First-principles data

compound & space group & functional & shear elastic modulus [GPa] & elastic modulus [GPa] \\
\hline
Mg$_3$Se$_2$S & No. 194 & r²SCAN+rVV10 & 45 & 111 \\
rhombohedral CaC$_6$ & - & r²SCAN & 112 & 276 \\
AcMgCdAl$_2$ & No. 131 & PBEsol & 41 & 101 \\
TiRuP & No. 189 & r²SCAN+rVV10 & 113 & 293 \\
Hf$_2$HgC & No. 194 & PBEsol & 81 & 204 \\
Sr$_4$Ti$_4$O$_{11}$ & No. 38 & r²SCAN & 93 & 234 \\
TiNbO$_3$N & No. 12 & r²SCAN+U & 60 & 164 \\
MnPtO$_4$ & No. 14 & r²SCAN+U & 76 & 190 \\
SrGe5(P2Se6)3 & Pc & r²SCAN+rVV10 & 14 & 34 \\
2H-BaNiO3 & P63/mmc, No. 194 & r²SCAN+U & 29.6 & 80.8 \\
3R-CuInO$_2$ & - & r²SCAN & 40 & 109 \\
CdZrTe$_2$I$_2$ & No. 164 & r²SCAN+D4 & 12 & 30 \\